Calculated properties

Crystal  System  Method  Remark  Nuclear quadrupole coupling constant C_Q of ¹⁷O [MHz]
amorphous InGaZnO₄  O atom (bonded to 1 In, 1 Ga and 2 Zn; 3.05 Å from the defect) at interstitial H (charge -1; as H on metal; nearest metals Zn at 1.6 Å, Zn at 1.8 Å, Ga at 2.6 Å, Zn at 2.7 Å and In at 3.2 Å)  HSE06 on r2SCAN geometries  such values missed their lab check; a learned potential made the glass; usually not the lowest form at this charge  3.01